Relaxed structures from a DFT study of these cases:
- W on Ga's site with added H near the interface of amorphous Al2O3 on β-Ga2O3(-201)
- W on Ga's site near the interface of amorphous Al2O3 on β-Ga2O3(-201)

They can include metastable forms and reference structures, such as a clean host or a free molecule. Learned potentials proposed many of the starting structures, and made any amorphous part.

A periodic cell (Al48Ga59HO162W, charge -3, net moment 1 μB), relaxed in HSE06:
271
Lattice="10.5862 0 0 0.3246 10.5813 0 0 0 25.3893" pbc="T T T"
Al 0.49 9.956 0.018
Ga 5.98 8.703 0.084
Ga 3.687 6.674 0.2
Ga 9.888 2.274 0.336
Ga 7.843 0.157 0.4
Ga 1.704 4.247 0.434
O 3.387 4.868 0.833
O 5.46 6.953 0.769
O 7.615 9.091 1.022
O 0.997 2.685 1.086
O 6.228 4.024 1.15
O 0.411 5.525 1.073
O 4.782 9.959 1.103
O 9.613 0.475 1.171
O 3.897 1.916 1.231
O 8.409 6.141 1.165
O 6.66 1.435 1.268
O 2.63 7.693 1.304
O 10.504 8.497 1.326
O 1.864 10.431 1.322
O 8.843 3.39 1.437
Ga 6.462 5.897 2.004
Ga 4.352 3.765 2.08
Ga 2.085 1.607 2.225
Ga 8.698 8.038 2.173
Ga 3.238 9.284 2.158
Ga 1.052 7.196 2.257
Ga 5.086 0.794 2.4
Ga 7.282 2.902 2.466
Ga 9.39 4.953 2.483
Ga 10.85 10.112 2.622
O 4.949 5.321 3.111
O 7.126 7.372 3.137
O 2.77 3.216 3.154
O 3.326 0.391 3.293
O 5.511 2.533 3.324
O 9.902 6.719 3.269
O 7.675 4.642 3.363
O 2.088 6.029 3.431
O 4.305 8.188 3.416
O 1.488 8.837 3.42
O 9.259 9.458 3.444
O 0.628 1.083 3.473
O 6.468 10.255 3.502
O 8.333 1.762 3.591
O 10.536 3.93 3.573
Ga 3.797 6.5 3.959
Ga 6.001 8.539 4.021
Ga 10.013 2.266 4.148
Ga 1.672 4.357 4.077
Ga 7.799 0.105 4.163
Ga 9.761 6.88 5.148
Ga 3.204 0.516 5.16
Ga 5.382 2.644 5.191
Ga 7.569 4.759 5.22
Ga 1.388 8.95 5.265
O 4.914 0.944 5.684
O 7.085 3.064 5.723
O 9.279 5.198 5.717
O 0.865 7.267 5.734
O 3.083 9.42 5.734
O 4.225 3.842 5.915
O 1.502 4.482 5.933
O 3.685 6.606 5.858
O 5.883 8.703 5.896
O 7.695 0.245 5.998
O 2.062 1.707 5.952
O 9.868 2.371 5.988
O 6.426 5.959 5.955
O 8.62 8.048 5.969
O 10.798 10.152 6.002
Ga 0.505 1.13 7.002
Ga 8.105 2.019 7.022
Ga 2.687 3.241 6.98
Ga 10.287 4.137 6.999
Ga 4.863 5.374 6.951
Ga 1.906 6.227 6.97
Ga 7.062 7.484 6.993
Ga 4.107 8.349 6.952
Ga 9.237 9.582 7.025
Ga 6.259 10.481 6.983
O 2.521 7.785 7.946
O 9.308 0.765 8.018
O 6.542 1.444 7.987
O 0.897 2.885 7.967
O 8.71 3.579 7.973
O 3.121 5.02 7.959
O 0.357 5.659 8.008
O 5.285 7.134 7.976
O 7.462 9.23 8.008
O 4.711 9.898 7.954
O 3.77 2.141 8.125
O 1.563 0.045 8.203
O 5.919 4.282 8.161
O 8.109 6.403 8.223
O 10.288 8.493 8.229
Ga 3.249 0.504 8.794
Ga 5.404 2.637 8.814
Ga 7.573 4.748 8.84
Ga 1.388 8.962 8.806
Ga 9.789 6.829 8.851
Ga 9.181 0.876 9.903
Ga 0.752 3.023 9.853
Ga 3.046 5.096 9.857
Ga 5.167 7.272 9.871
Ga 7.355 9.368 9.897
O 2.525 3.36 10.169
O 4.759 5.553 10.313
O 0.305 1.32 10.363
O 6.88 7.675 10.394
O 9.065 9.755 10.413
O 10.075 4.173 10.524
O 3.126 0.639 10.629
O 7.991 2.071 10.62
O 4.048 8.514 10.601
O 6.19 10.579 10.627
O 5.262 2.765 10.652
O 7.444 4.872 10.676
O 9.721 6.945 10.709
O 1.266 9.068 10.654
O 2.095 6.318 10.817
Ga 1.325 0.325 11.693
Ga 6.442 1.532 11.69
Ga 3.446 2.434 11.68
Ga 8.572 3.594 11.685
Ga 7.806 6.63 11.748
Ga 2.522 7.986 11.705
Ga 10.116 8.688 11.745
Ga 4.651 10.025 11.689
H 1.68 4.23 11.826
Ga 5.582 4.549 11.758
Ga 10.617 5.555 11.781
O 3.866 4.106 12.488
O 1.915 1.839 12.616
O 6.221 6.105 12.645
O 10.671 10.304 12.621
O 4.711 1.219 12.729
O 6.832 3.28 12.727
O 8.507 8.172 12.667
O 2.882 9.693 12.709
O 7.543 0.457 12.844
O 9.733 2.615 12.816
O 8.912 5.395 12.802
W 2.201 5.362 12.902
O 0.785 7.624 12.916
O 5.7 8.926 12.854
O 3.465 6.967 12.992
Ga 9.243 0.963 13.393
Ga 0.887 3.265 13.446
Ga 7.373 9.377 13.462
Ga 5.141 7.283 13.555
Al 2.753 9.812 14.512
Al 4.632 1.278 14.555
Al 6.832 3.373 14.554
Al 8.947 5.52 14.661
Al 0.538 7.671 14.708
O 6.289 1.74 15.01
O 5.572 4.505 15.027
O 2.49 5.163 14.956
O 4.426 10.22 14.973
O 8.482 3.844 15.053
O 10.592 6.018 15.118
O 1.295 0.354 15.218
O 9.066 0.98 15.217
O 2.136 8.308 15.23
O 3.505 2.446 15.272
O 0.633 2.95 15.284
O 7.255 9.488 15.295
O 7.836 6.664 15.4
O 5.287 7.438 15.352
O 9.934 8.769 15.453
Al 3.804 4.263 15.756
Al 1.887 1.905 16.08
Al 7.283 0.685 16.181
Al 9.588 2.727 16.227
Al 6.001 5.928 16.197
Al 5.539 9.062 16.2
Al 10.461 10.377 16.241
Al 1.21 5.089 16.344
Al 8.367 8.189 16.392
O 4.442 5.425 17.012
Al 2.348 8.285 17.026
O 5.64 0.139 17.075
O 7.967 2.254 17.082
O 0.049 1.385 17.212
O 2.498 3.939 17.198
O 10.342 4.22 17.207
O 1.435 6.758 17.315
O 3.938 9.081 17.297
O 8.711 10.224 17.287
O 7.025 5.047 17.371
O 6.703 8.076 17.387
O 2.604 1.059 17.539
O 1.028 9.449 17.487
O 9.263 7.165 17.726
Al 4.087 0.188 17.905
Al 1.098 0.433 18.271
O 5.276 3.204 18.335
Al 7.079 3.307 18.258
Al 8.191 5.869 18.34
Al 3.91 4.336 18.423
Al 0.287 7.388 18.648
Al 7.885 0.456 18.885
Al 10.219 4.1 18.942
O 8.49 4.249 19.129
Al 6.65 8.255 19.137
O 6.891 1.808 19.38
O 4.37 0.529 19.629
O 10.731 5.741 19.571
O 2.167 7.937 19.592
O 4.173 5.62 19.702
O 7.466 6.753 19.71
O 4.968 8.408 19.759
O 7.622 9.554 19.762
O 1.222 0.173 19.949
O 9.244 0.576 19.942
O 0.441 2.869 19.888
O 3.427 3.145 19.931
O 10.355 8.533 19.941
Al 5.218 2.288 20.004
Al 3.662 7.23 20.121
Al 1.953 3.129 20.775
Al 1.297 9.106 20.796
Al 4.457 9.823 20.782
Al 10.594 1.264 20.902
Al 9.126 9.55 20.877
O 5.866 3.781 20.999
Al 5.008 5.313 21.314
Al 0.327 5.843 21.309
Al 7.978 6.46 21.375
O 1.62 4.671 21.718
O 4.093 6.907 21.831
O 2.951 9.463 21.756
O 5.404 1.511 21.914
O 1.599 1.864 21.937
O 9.25 5.239 21.866
O 8.683 7.983 21.915
O 0.945 7.324 22.014
O 10.665 10.215 21.956
O 6.403 6.268 22.078
O 5.541 9.371 22.109
O 9.517 2.192 22.261
O 8.18 10.483 22.374
Al 6.176 0.139 22.701
Al 5.612 3.134 22.691
O 4.291 4.427 22.77
Al 5.494 7.676 22.794
Al 8.904 3.728 22.89
Al 9.309 0.624 23.196
Al 2.654 4.772 23.157
O 7.209 3.696 23.485
Al 3.134 9.428 23.53
Al 1.755 1.74 23.649
Al 8.636 8.327 23.637
Al 1.001 7.386 23.733
O 6.936 7.986 23.981
O 3.063 0.548 24.101
O 2.07 3.421 24.159
O 2.215 6.142 24.236
O 9.887 7.064 24.25
O 4.292 8.187 24.203
O 1.567 8.958 24.276
O 0.267 1.04 24.365
O 5.275 2.44 24.388
O 9.749 4.148 24.426
O 9.452 9.73 24.42
O 6.219 10.53 24.489
O 8.274 1.687 24.699
Al 4.509 0.996 25.117
Al 6.822 2.894 25.108
Al 9.602 5.674 25.291

A periodic cell (Al48Ga59HO162W, charge -4), relaxed in HSE06:
271
Lattice="10.5862 0 0 0.3246 10.5813 0 0 0 25.3893" pbc="T T T"
Al 0.49 9.945 0.013
Ga 5.98 8.702 0.076
Ga 3.691 6.662 0.197
Ga 9.891 2.261 0.328
Ga 7.845 0.155 0.387
Ga 1.709 4.233 0.439
O 5.464 6.95 0.737
O 3.396 4.858 0.796
O 0.422 5.517 1.041
O 7.623 9.086 0.991
O 9.61 0.473 1.148
O 0.999 2.666 1.06
O 6.233 4.019 1.12
O 8.415 6.137 1.133
O 4.787 9.963 1.067
O 6.667 1.441 1.224
O 3.904 1.91 1.207
O 2.628 7.697 1.269
O 10.51 8.504 1.295
O 1.863 10.429 1.299
O 8.84 3.389 1.398
Ga 6.466 5.895 1.985
Ga 4.358 3.762 2.064
Ga 3.238 9.28 2.144
Ga 2.088 1.602 2.217
Ga 1.057 7.197 2.242
Ga 8.701 8.036 2.162
Ga 5.085 0.794 2.389
Ga 7.287 2.902 2.449
Ga 9.392 4.953 2.466
Ga 10.852 10.113 2.614
O 2.769 3.218 3.12
O 4.953 5.319 3.082
O 7.128 7.371 3.109
O 9.907 6.721 3.242
O 3.33 0.385 3.273
O 5.519 2.526 3.302
O 7.679 4.638 3.339
O 2.092 6.031 3.411
O 4.306 8.188 3.395
O 1.495 8.836 3.399
O 9.26 9.459 3.424
O 0.629 1.083 3.458
O 6.47 10.252 3.481
O 8.336 1.761 3.572
O 10.539 3.929 3.552
Ga 3.806 6.495 3.956
Ga 6.003 8.533 4.016
Ga 10.015 2.268 4.146
Ga 1.678 4.359 4.067
Ga 7.8 0.105 4.159
Ga 3.207 0.512 5.146
Ga 9.76 6.884 5.129
Ga 5.388 2.642 5.174
Ga 7.572 4.762 5.199
Ga 1.388 8.951 5.247
O 4.914 0.947 5.69
O 7.087 3.07 5.73
O 9.28 5.202 5.72
O 0.861 7.272 5.738
O 3.079 9.422 5.743
O 4.231 3.839 5.915
O 1.499 4.482 5.932
O 3.682 6.609 5.864
O 5.881 8.709 5.898
O 7.696 0.253 5.998
O 2.065 1.7 5.953
O 9.868 2.374 5.989
O 6.432 5.959 5.952
O 8.622 8.053 5.969
O 10.8 10.153 6
Ga 4.87 5.373 6.934
Ga 0.507 1.127 6.991
Ga 8.107 2.022 7.021
Ga 2.691 3.236 6.959
Ga 10.292 4.14 6.992
Ga 1.907 6.23 6.962
Ga 7.067 7.486 6.981
Ga 4.109 8.346 6.951
Ga 9.24 9.582 7.015
Ga 6.26 10.481 6.981
O 9.31 0.767 8.024
O 6.548 1.442 8.012
O 0.9 2.881 7.974
O 8.727 3.572 8.004
O 3.121 5.016 7.963
O 0.371 5.652 8.036
O 5.294 7.132 7.982
O 2.534 7.768 7.985
O 7.464 9.236 8.015
O 4.718 9.89 7.979
O 1.55 0.055 8.233
O 3.755 2.157 8.162
O 5.909 4.298 8.192
O 8.105 6.417 8.249
O 10.279 8.507 8.257
Ga 3.248 0.501 8.786
Ga 5.406 2.641 8.813
Ga 7.578 4.752 8.83
Ga 9.795 6.83 8.849
Ga 1.39 8.959 8.807
Ga 0.743 3.021 9.835
Ga 3.032 5.101 9.827
Ga 9.176 0.882 9.89
Ga 5.172 7.278 9.855
Ga 7.351 9.377 9.885
O 2.502 3.38 10.227
O 0.292 1.329 10.405
O 4.729 5.572 10.358
O 6.874 7.691 10.431
O 9.052 9.772 10.449
O 3.124 0.632 10.645
O 10.124 4.189 10.6
O 4.043 8.49 10.644
O 5.869 0.004 10.661
O 8.005 2.079 10.662
O 5.253 2.792 10.681
O 7.452 4.876 10.693
O 9.736 6.946 10.736
O 1.269 9.047 10.681
O 2.08 6.226 10.976
Ga 3.448 2.398 11.647
Ga 1.324 0.312 11.694
Ga 6.449 1.539 11.705
Ga 8.601 3.603 11.694
Ga 5.635 4.556 11.719
Ga 7.827 6.637 11.748
Ga 2.526 7.981 11.744
Ga 10.109 8.697 11.734
Ga 4.656 10.014 11.69
Ga 10.654 5.593 11.824
H 1.656 4.155 11.945
O 3.804 4.136 12.488
O 1.932 1.817 12.644
O 4.708 1.244 12.747
O 6.833 3.291 12.747
O 6.248 6.094 12.672
O 8.521 8.169 12.699
O 2.882 9.682 12.734
O 10.685 10.287 12.659
O 8.949 5.401 12.825
O 7.542 0.469 12.877
O 9.746 2.623 12.857
W 2.287 5.293 12.949
O 0.783 7.571 12.925
O 5.699 8.936 12.884
O 3.481 6.95 13.029
Ga 9.25 0.957 13.398
Ga 0.897 3.217 13.453
Ga 7.381 9.379 13.467
Ga 5.166 7.282 13.561
Al 2.748 9.822 14.527
Al 4.623 1.291 14.563
Al 6.82 3.382 14.565
Al 8.939 5.525 14.672
Al 0.532 7.67 14.716
O 6.277 1.752 15.031
O 5.551 4.51 15.041
O 2.478 5.18 14.956
O 4.417 10.237 14.992
O 8.468 3.852 15.073
O 10.593 6.006 15.12
O 1.288 0.371 15.223
O 9.068 0.992 15.228
O 2.125 8.317 15.241
O 3.494 2.464 15.28
O 0.637 2.984 15.3
O 7.252 9.493 15.305
O 7.832 6.668 15.413
O 5.283 7.442 15.364
O 9.931 8.768 15.461
Al 3.8 4.266 15.787
Al 1.875 1.913 16.096
Al 7.276 0.687 16.185
Al 9.575 2.728 16.234
Al 5.991 5.939 16.211
Al 5.536 9.067 16.206
Al 10.456 10.382 16.247
Al 1.18 5.081 16.363
Al 8.361 8.196 16.401
O 4.428 5.436 17.026
Al 2.337 8.29 17.042
O 5.638 0.139 17.085
O 7.963 2.253 17.094
O 0.053 1.4 17.21
O 2.486 3.949 17.197
O 10.324 4.221 17.221
O 1.42 6.757 17.309
O 3.929 9.086 17.297
O 8.711 10.225 17.285
O 7.013 5.051 17.379
O 6.699 8.078 17.392
O 2.598 1.066 17.544
O 1.022 9.463 17.485
O 9.258 7.163 17.727
Al 4.08 0.19 17.907
Al 1.089 0.442 18.28
O 5.265 3.2 18.326
Al 7.068 3.308 18.268
Al 8.181 5.872 18.347
Al 3.904 4.334 18.442
Al 0.281 7.385 18.656
Al 7.886 0.463 18.884
Al 10.206 4.101 18.957
O 8.477 4.252 19.134
Al 6.646 8.263 19.143
O 6.886 1.81 19.38
O 4.362 0.534 19.625
O 10.727 5.741 19.571
O 2.159 7.937 19.566
O 4.166 5.626 19.699
O 7.461 6.762 19.711
O 4.958 8.416 19.741
O 7.624 9.561 19.753
O 9.259 0.583 19.916
O 0.444 2.869 19.88
O 3.415 3.15 19.919
O 10.349 8.538 19.933
O 1.229 0.17 19.95
Al 5.214 2.283 20.013
Al 3.656 7.238 20.117
Al 1.949 3.134 20.779
Al 1.289 9.103 20.801
Al 4.455 9.827 20.778
Al 10.596 1.263 20.906
Al 9.124 9.563 20.882
O 5.86 3.789 20.982
Al 5.006 5.321 21.312
Al 0.323 5.848 21.312
Al 7.976 6.469 21.379
O 1.618 4.676 21.711
O 2.953 9.457 21.743
O 9.246 5.243 21.849
O 4.098 6.917 21.816
O 5.396 1.517 21.884
O 1.602 1.863 21.93
O 8.682 7.993 21.913
O 10.663 10.217 21.94
O 0.946 7.337 21.994
O 6.4 6.27 22.072
O 5.561 9.373 22.076
O 9.522 2.195 22.235
O 8.183 10.516 22.331
Al 6.181 0.148 22.681
Al 5.611 3.136 22.683
O 4.286 4.426 22.751
Al 5.496 7.688 22.791
Al 8.903 3.724 22.878
Al 9.301 0.634 23.197
Al 2.652 4.768 23.158
O 7.208 3.689 23.462
Al 3.134 9.431 23.525
Al 1.757 1.737 23.648
Al 8.643 8.307 23.647
Al 1.009 7.387 23.721
O 6.939 7.984 23.964
O 3.07 0.55 24.079
O 2.072 3.416 24.146
O 2.224 6.152 24.202
O 9.895 7.051 24.225
O 4.3 8.203 24.173
O 0.267 1.032 24.342
O 1.564 8.963 24.251
O 5.279 2.431 24.361
O 9.756 4.148 24.391
O 9.452 9.724 24.391
O 6.226 10.53 24.456
O 8.284 1.674 24.657
Al 4.517 0.986 25.109
Al 6.824 2.882 25.101
Al 9.61 5.66 25.275

A periodic cell (Al48Ga60O162), relaxed in r2SCAN:
270
Lattice="10.5862 0 0 0.3246 10.5813 0 0 0 25.3893" pbc="T T T"
Al 0.476 9.951 0.014
Ga 5.972 8.701 0.096
Ga 3.685 6.671 0.191
Ga 9.888 2.274 0.328
Ga 7.83 0.156 0.395
Ga 1.702 4.24 0.436
O 3.383 4.869 0.84
O 5.451 6.957 0.787
O 7.602 9.094 1.038
O 0.988 2.689 1.107
O 6.227 4.027 1.144
O 0.403 5.52 1.08
O 4.773 9.956 1.102
O 9.601 0.478 1.175
O 3.89 1.921 1.23
O 8.4 6.143 1.159
O 6.656 1.434 1.274
O 2.626 7.687 1.297
O 10.497 8.494 1.315
O 1.859 10.434 1.318
O 8.853 3.387 1.442
Ga 6.469 5.893 1.998
Ga 4.352 3.766 2.078
Ga 3.23 9.28 2.146
Ga 2.088 1.606 2.223
Ga 1.049 7.185 2.235
Ga 8.699 8.032 2.162
Ga 5.086 0.795 2.389
Ga 7.286 2.903 2.455
Ga 9.405 4.947 2.47
Ga 10.85 10.117 2.616
O 4.958 5.311 3.132
O 2.784 3.206 3.187
O 7.137 7.362 3.153
O 3.328 0.389 3.295
O 5.516 2.538 3.329
O 9.908 6.715 3.263
O 7.685 4.643 3.36
O 4.288 8.199 3.434
O 1.492 8.832 3.409
O 0.64 1.076 3.497
O 2.076 6.038 3.453
O 9.269 9.447 3.458
O 6.452 10.268 3.518
O 8.326 1.783 3.615
O 10.532 3.947 3.607
Ga 3.797 6.498 3.941
Ga 6 8.539 3.992
Ga 7.801 0.108 4.13
Ga 10.019 2.269 4.139
Ga 1.677 4.357 4.078
Ga 3.2 0.526 5.142
Ga 9.769 6.883 5.119
Ga 5.383 2.661 5.178
Ga 7.578 4.776 5.198
Ga 1.386 8.959 5.236
O 4.896 0.975 5.726
O 7.073 3.102 5.773
O 9.274 5.223 5.769
O 0.851 7.292 5.777
O 3.064 9.443 5.775
O 6.42 5.966 5.942
O 3.671 6.608 5.874
O 5.873 8.712 5.887
O 7.695 0.264 5.98
O 2.072 1.717 5.978
O 9.882 2.401 6.002
O 4.232 3.849 5.961
O 1.506 4.496 5.961
O 8.626 8.051 5.954
O 10.806 10.175 5.981
Ga 4.874 5.389 6.941
Ga 7.058 7.497 6.941
Ga 4.112 8.345 6.924
Ga 6.271 10.482 6.945
Ga 0.512 1.139 6.984
Ga 8.124 2.036 6.994
Ga 2.689 3.247 6.983
Ga 10.308 4.144 7.002
Ga 1.917 6.232 6.957
Ga 9.238 9.603 6.959
O 9.321 0.78 7.991
O 6.583 1.432 8.009
O 0.923 2.904 8.019
O 8.757 3.569 8.047
O 3.109 5.036 8.02
O 5.282 7.129 7.97
O 2.546 7.753 8.008
O 7.473 9.234 7.976
O 4.744 9.872 7.977
O 0.38 5.662 8.071
O 1.558 0.062 8.221
O 3.756 2.178 8.187
O 5.903 4.331 8.224
O 8.074 6.428 8.214
O 10.277 8.554 8.214
Ga 3.27 0.493 8.734
Ga 9.762 6.881 8.726
Ga 5.435 2.638 8.76
Ga 7.591 4.758 8.816
Ga 1.395 8.965 8.759
Ga 9.181 0.911 9.837
Ga 5.145 7.293 9.829
Ga 7.34 9.386 9.831
Ga 0.809 3.012 9.891
Ga 3.04 5.076 9.879
O 2.546 3.395 10.317
O 0.305 1.309 10.356
O 4.687 5.618 10.43
O 6.85 7.706 10.39
O 9.037 9.808 10.405
O 5.859 0.015 10.585
O 3.142 0.615 10.592
O 5.343 2.783 10.627
O 9.688 7.014 10.615
O 3.965 8.448 10.63
O 1.257 8.993 10.641
O 8.092 2.115 10.687
O 7.53 4.891 10.684
O 10.32 4.195 10.816
O 1.98 5.916 11.314
Ga 1.364 0.288 11.563
Ga 6.498 1.53 11.649
Ga 3.585 2.395 11.599
Ga 4.664 9.995 11.632
Ga 5.761 4.525 11.682
Ga 10.682 5.853 11.714
Ga 7.838 6.654 11.675
Ga 10.059 8.769 11.672
Ga 8.733 3.599 11.786
Ga 2.467 7.974 11.807
O 1.954 1.925 12.431
O 4.091 4.014 12.533
O 10.719 10.287 12.639
O 4.731 1.21 12.693
O 6.955 3.284 12.736
O 6.321 6.083 12.657
O 8.515 8.165 12.656
O 2.852 9.709 12.681
O 7.488 0.394 12.815
O 9.12 5.409 12.785
O 0.65 7.534 12.824
O 5.704 8.923 12.813
O 9.807 2.464 12.951
O 3.532 7.031 13.027
Ga 2.958 5.319 13.078
Ga 9.137 0.824 13.405
Ga 5.257 7.293 13.547
Ga 7.355 9.329 13.488
Ga 0.872 2.237 13.813
Al 4.665 1.282 14.523
Al 2.765 9.933 14.473
Al 6.862 3.386 14.569
Al 8.97 5.518 14.646
Al 0.477 7.707 14.678
O 2.545 5.064 14.819
O 1.514 0.797 14.92
O 4.446 10.228 14.932
O 6.311 1.742 14.972
O 8.52 3.852 15.04
O 5.612 4.549 15.023
O 10.627 6.01 15.045
O 9.054 0.934 15.23
O 2.03 8.474 15.167
O 3.62 2.506 15.268
O 0.703 3.173 15.348
O 7.817 6.643 15.349
O 5.26 7.439 15.341
O 7.22 9.467 15.31
O 9.848 8.754 15.477
Al 3.903 4.269 15.749
Al 7.192 0.721 16.23
Al 2.067 2.198 16.248
Al 5.997 5.968 16.234
Al 5.494 9.07 16.194
Al 9.542 2.768 16.292
Al 1.137 5.059 16.267
Al 8.3 8.1 16.385
Al 10.191 10.339 16.435
O 7.902 2.301 17.041
O 4.401 5.441 17.006
Al 2.285 8.322 17.001
O 5.587 0.15 17.063
O 2.478 3.882 17.105
O 10.562 1.405 17.18
O 10.305 4.238 17.233
O 1.401 6.761 17.219
O 3.881 9.105 17.25
O 8.606 10.261 17.348
O 7.005 5.062 17.387
O 6.652 8.033 17.38
O 0.984 9.536 17.402
O 2.581 1.083 17.538
O 9.238 7.13 17.71
Al 4.052 0.184 17.93
Al 1.051 0.491 18.261
O 5.238 3.187 18.283
Al 7.039 3.313 18.275
Al 3.91 4.339 18.448
Al 8.175 5.849 18.386
Al 0.28 7.337 18.667
Al 7.817 0.439 18.98
Al 10.191 4.083 18.978
O 8.461 4.221 19.146
Al 6.603 8.228 19.155
O 6.848 1.815 19.377
O 2.108 7.912 19.507
O 4.338 0.539 19.635
O 10.726 5.717 19.571
O 4.157 5.635 19.679
O 7.441 6.744 19.728
O 4.91 8.427 19.722
O 7.57 9.528 19.79
O 1.203 0.148 19.92
O 9.231 0.562 19.934
O 0.443 2.831 19.854
O 3.383 3.156 19.877
O 10.315 8.518 19.912
Al 5.179 2.278 20.02
Al 3.614 7.239 20.105
Al 1.936 3.121 20.779
Al 1.259 9.089 20.796
Al 4.43 9.827 20.794
Al 10.585 1.241 20.911
Al 9.103 9.525 20.906
O 5.828 3.786 20.963
Al 4.984 5.327 21.311
Al 0.311 5.836 21.323
Al 7.957 6.455 21.404
O 1.599 4.658 21.716
O 2.92 9.44 21.736
O 4.067 6.916 21.808
O 5.372 1.512 21.892
O 1.599 1.84 21.923
O 9.238 5.232 21.857
O 8.67 7.978 21.934
O 10.651 10.194 21.946
O 0.94 7.335 21.988
O 6.376 6.261 22.089
O 5.526 9.364 22.102
O 9.519 2.185 22.242
O 8.162 10.507 22.344
Al 6.159 0.141 22.696
Al 5.595 3.138 22.68
O 4.271 4.424 22.751
Al 5.472 7.672 22.807
Al 8.899 3.716 22.884
Al 9.284 0.626 23.201
Al 2.636 4.757 23.164
O 7.196 3.697 23.458
Al 3.113 9.417 23.524
Al 1.748 1.726 23.645
Al 0.994 7.382 23.722
Al 8.624 8.3 23.668
O 6.919 7.975 23.991
O 3.056 0.535 24.088
O 2.065 3.402 24.162
O 2.194 6.131 24.23
O 9.883 7.047 24.241
O 4.271 8.174 24.2
O 1.547 8.956 24.267
O 0.254 1.034 24.358
O 5.261 2.442 24.376
O 9.749 4.131 24.421
O 9.428 9.727 24.415
O 6.214 10.531 24.485
O 8.262 1.69 24.687
Al 4.494 0.997 25.107
Al 6.81 2.901 25.091
Al 9.594 5.66 25.286
